* NbPt7 (No. 2): GGA-PBEsol density of electronic states g(E) within roughly 0.4 eV on either side of the Fermi level 0.827 states/eV per atom
* FePt2Ni (No. 123), Cd on the Fe site, 1 in every 8 substituted: GGA-PBEsol density of electronic states g(E) within roughly 0.4 eV on either side of the Fermi level 0.864 states/eV per atom, electron spin polarization in an energy window around EF -45.17 %, total spin moment per cell 33.85 μ_B, highest spin moment of any atom 3.192 μ_B